Calculated properties

Crystal & Space group & Case & Method & Remark & Result \\
\hline
Pd5AuBi4 & Immm & - & TM & - & calculated band gap Eg 0.00 eV \\
LaNi & P63/mmc & - & MACE-MPA-0 (machine-learned potential) & - & V/N 23.4 Å^3/atom \\
HfCSi2O8 & P3 & - & rSCAN & doubtful: it includes the strain energy of another functional's geometry & heat of formation -2.54 eV per atom \\
Ta2Ag9Ni & P4/mmm & at the lattice parameters of Ta2Pt9Ni & DFT (PBEsol) & - & ⟨dNN⟩ 2.725 Å; mean bond length between the Ag site and its 12 nearest neighbours 2.766 Å \\